| Formula | Symmetry | Functional | Site moments (Mn) [μB] |
|---|---|---|---|
| KTlMnF$_6$ | P$\bar{3}$1c | r2SCAN+U | 4.27 |